Calculated properties

Within r2SCAN+rVV10, rhombohedral MgPdF6(01-12) on a β-TeO3(01-12) substrate is found to have a work of separation of 2.28 J/m², a shortest distance across of 1.92 Å and an interface dipole of -0.283 eV.